hybrid DFT (HSE06) predicts that RuNbZr [#107] (in the TaNbRu lattice) has a DOS within ~0.2 eV of EF of 0.297 states/eV per atom and a mean Fermi velocity ⟨vF⟩ of 7.807 10⁵ m/s.
PET-OMat-S+D3(BJ) (machine-learned potential) gives GeSi₄C₅ [#160] an incompressibility of 211 GPa.